First-principles data

| crystal | space group | case | functional | remark | result |
|---|---|---|---|---|---|
| monoclinic HfO2 | P2_1/c, monoclinic | complex formed by an Al dopant on a Hf site and a Ta dopant on a Hf site, charge +1, spin 1/2, about C1 symmetry, nucleus: Ta with 7 O at 1.95 to 2.24 Å, part of the defect, 4.04 Å from the atom with the most spin | HSE06 | a lower, rearranged state exists | atomic spin population (Voronoi partitioning) 0.000 electrons |
| alpha-cristobalite SiO2 (101) surface carrying 4.9 × 10¹⁴ single silanols/cm² | - | band of the bend of OH bonded to Si (mixed with the Si-O stretch of OH bonded to Si; motion of the slab's own bonds; the lower in wavenumber of 2 such; 3 modes per cell) at the reacting site after the step B-O-H* + HfCl4 → B-O-HfCl3* + HCl (earlier: BCl3 binds at O-H and loses Cl as HCl, then H2O replaces the grafted group's Cl with OH, releasing HCl (twice)), in-plane cell area of 1.6 nm² | rev-vdW-DF2 | such values missed their lab check in r2SCAN+rVV10; the product may have lower forms | intensity-weighted centroid of the harmonic frequencies 864 cm⁻¹ |
| BN | F-43m, cubic | complex formed by a S dopant on a N site and a Si dopant on a B site, charge 0, atom: N with 2 B at 1.42 Å and 1 Si at 1.64 Å, 1.6 Å from the defect | r²SCAN | - | QTAIM atomic charge of N in the ground state -2.20 e; change in N Bader charge relative to the perfect crystal -0.01 e |
| Aurivillius-phase SrBi2Ta2O9 | Cmc21 | Au on Bi's site | r²SCAN | - | Bader charge on Au for defect charge state q = +3 1.24 e; Bader charge on Au for defect charge state q = 0 1.20 e; Bader charge on Au for defect charge state q = -2 0.56 e |